DFT results

TeCl$_4$F$_2$ (I4/m)
functional: r2SCAN+D4
formation energy per atom: -1.11 eV atom⁻¹

cesium hexafluorosilicate (Fm$\bar{3}$m)
functional: hybrid DFT (HSE06)
static dielectric constant κ: 5.7

CaCo$_2$Si$_2$ (I4/mmm)
functional: phonons alone in r2SCAN, at 300 K
electron mean free path at room temperature: 14.6 nm

SrMg(CO3)2 (R-3)
functional: DFT (r2SCAN)
net magnetization: 0.00 μB/atom

RbScTe$_2$ (R$\bar{3}$m)
functional: r2SCAN+rVV10
remark: without LO-TO splitting
top zone-centre optical mode: 240 cm-1

Sm$_2$O$_2$(SO$_4$) (C2/c)
functional: DFT (r2SCAN)
average volume per atom: 12.5 Å^3/atom

CaMnZnAs$_2$ (P3m1)
functional: DFT (r2SCAN)
electron band mass: 0.76 mₑ

NaAcS2 (P3m1)
functional: DFT (r2SCAN)
crystal density: 4.63 g/cm³
energy above the convex hull of competing phases: 47 meV/atom
cohesive energy (E$_{coh}$): 4.69 eV atom⁻¹

strontium aluminum fluoride (I4/m)
functional: DFT (r2SCAN)
high-frequency dielectric constant ε$_∞$: 2.07
wavenumber of the lowest optical phonon at the Γ point: -77 cm-1
highest Γ-point phonon frequency including LO–TO splitting: 757 cm-1

famatinite-type InGa$_3$P$_4$
functional: DFT (r2SCAN)
crystal density: 4.32 g/cm³
energy above the convex hull of competing phases: 15 meV/atom
cohesive energy (E$_{coh}$): 3.53 eV atom⁻¹

NbSiAs (P4/nmm)
functional: DFT (r2SCAN)
crystal density: 6.69 g/cm³
energy above the convex hull of competing phases: -76 meV/atom
cohesive energy (E$_{coh}$): 5.29 eV atom⁻¹
total density of states (TDOS) at E$_F$: 0.18 per eV per atom

MgPd2Pb (Fm-3m), wavelength: 633, thickness: 10
functional: PBEsol, from the optical spectrum
Drude plasma energy ħω_p: 6.30 eV